Calculated properties

formula & space group & theory & remark & result & expt. \\
\hline
rock-salt MgS & Fm-3m & DFT (PBE) & - & Γ-point TO mode frequency 223 cm-1 & zone-centre TO phonon = 251 cm⁻¹ (NaCl type) \\
rock-salt LaS & Fm-3m & DFT-LDA & - & Γ-point TO mode frequency 275 cm-1 & - \\
brucite Mg(OH)2 & P-3m1 & r2SCAN+D3 & the highest polar mode's & Γ-point TO mode frequency 3839 cm-1 & - \\
WOCl$_4$ & I4, No. 79 & HSE06+D3 & D3 may have made this false; the highest polar mode's & Γ-point TO mode frequency 868 cm-1 & - \\
B1 RbF & - & HSE06 hybrid DFT & - & Γ-point TO mode frequency 140 cm-1 & zone-centre TO phonon = 156 cm⁻¹ (infrared reflectivity oscillator fit) \\
rock-salt YbTe & - & B3LYP & - & Γ-point TO mode frequency 91.8 cm-1 & zone-centre TO phonon = 98 cm⁻¹ (IR) \\
zinc-blende InP & F-43m & DFT-LDA & - & Γ-point TO mode frequency 304 cm-1 & zone-centre TO phonon = 37.1 meV (Raman scattering) \\
chalcopyrite ZnSnP$_2$ & - & r2SCAN+rVV10 & the highest polar mode's & Γ-point TO mode frequency 360 cm-1 & - \\
orthorhombic perovskite NdGaO$_3$ & - & HSE06+D3 & the highest polar mode's & Γ-point TO mode frequency 624 cm-1 & - \\
rock-salt LiCl & - & r2SCAN0 & - & Γ-point TO mode frequency 194 cm-1 & zone-centre TO phonon = 191 cm⁻¹ (infrared reflectivity oscillator fit) \\
2H-WSe$_2$ & P6$_3$/mmc, No. 194 & r2SCAN+rVV10 & the highest polar mode's & Γ-point TO mode frequency 309 cm-1 & - \\
ZnMn$_2$O$_4$ & I4$_1$/amd, No. 141 & r2SCAN+D3 & the highest polar mode's & Γ-point TO mode frequency 618 cm-1 & - \\
rock-salt PbS & - & revPBE+D3 & - & Γ-point TO mode frequency 82.9 cm-1 & zone-centre TO phonon = 66.9 cm⁻¹ \\
NaCl-type SrO & - & r2SCAN0 & - & Γ-point TO mode frequency 224 cm-1 & zone-centre TO phonon = 229 cm⁻¹ \\
B1 KF & - & B3LYP & - & Γ-point TO mode frequency 174 cm-1 & zone-centre TO phonon = 192 cm⁻¹ (far-infrared spectroscopy) \\
ilmenite-type NiTiO$_3$ & - & PBE+D3 & D3 may have made this false; the highest polar mode's & Γ-point TO mode frequency 638 cm-1 & - \\
MnWO4 & P2/c & revPBE & the highest polar mode's & Γ-point TO mode frequency 785 cm-1 & - \\
alpha-Sn & Fd-3m, No. 227 & LAK & - & Γ-point TO mode frequency 176 cm-1; zone-centre longitudinal optic mode frequency 176 cm-1 & zone-centre TO phonon = 196.7 cm⁻¹ (α, bulk sample, Raman), zone-centre LO phonon = 6 THz (α, 90 K, inelastic neutron scattering) \\
scheelite SrWO$_4$ & I4$_1$/a, No. 88 & PBE0 & the highest polar mode's & Γ-point TO mode frequency 818 cm-1 & - \\
layered lithium cobalt oxide & - & DFT (PBEsol) & the highest polar mode's & Γ-point TO mode frequency 539 cm-1 & - \\
ferroelectric NaNO$_2$ & - & r2SCAN+D3 & the highest polar mode's & Γ-point TO mode frequency 1370 cm-1 & - \\
cubic diamond (C) & - & B3LYP & - & Γ-point TO mode frequency 1339 cm-1; zone-centre longitudinal optic mode frequency 1339 cm-1 & zone-centre TO phonon = 1332 cm⁻¹ (diamond, 300 K, Raman), zone-centre LO phonon = 39.96 THz, or 1333 cm⁻¹ (diamond) \\
rock-salt KCl & - & HSEsol & - & Γ-point TO mode frequency 141 cm-1 & zone-centre TO phonon = 143 cm⁻¹ (table mostly at 300 K) \\
NaCl-type KI & - & PET-OMat, harmonic, on a structure that the potential relaxed and DFT didn't & - & Γ-point TO mode frequency 87.2 cm-1 & zone-centre TO phonon = 101 cm⁻¹ (cubic) \\